DFT results

[PBEsol] monoclinic Ni3Ga4 in C2/m, (001) facet, 4.6 Å thick layer: near-Fermi-level density of states (DOS, window half-width ≈ 0.2 eV) = 0.565 states/eV per atom
[PBE] tetragonal Nb2WCrN2 in P4mm, (110) facet, 8.7 Å thick layer (remark: doubtful): near-Fermi-level density of states (DOS, window half-width ≈ 0.2 eV) = 0.470 states/eV per atom
[PBE] cubic AgCuNiSn in F-43m, (110) facet, 8.9 Å thick layer: near-Fermi-level density of states (DOS, window half-width ≈ 0.2 eV) = 0.458 states/eV per atom
[PBE] orthorhombic ordered Zr0.5Ti0.5Si2 in F222, (110) facet, 8.6 Å thick layer: near-Fermi-level density of states (DOS, window half-width ≈ 0.2 eV) = 0.641 states/eV per atom
[PBEsol] CuAl4 in Immm, (010) surface, 7.7 Å film (remark: doubtful): near-Fermi-level density of states (DOS, window half-width ≈ 0.2 eV) = 0.393 states/eV per atom
[r2SCAN+D3(BJ)] monoclinic TaWMoS6 in Cm, atomically thin sheet, layer count 2: near-Fermi-level density of states (DOS, window half-width ≈ 0.2 eV) = 0.288 states/eV per atom
[PBE] rock-salt NbC in Fm-3m, (001) surface, 13.4 Å film: near-Fermi-level density of states (DOS, window half-width ≈ 0.2 eV) = 0.342 states/eV per atom
[LDA] monoclinic VSn2S6 in C2/m: near-Fermi-level density of states (DOS, window half-width ≈ 0.2 eV) = 0.458 states/eV per atom, spin polarization P close to the Fermi level = 59.09 %, largest local magnetic moment (spin contribution) = 0.813 μB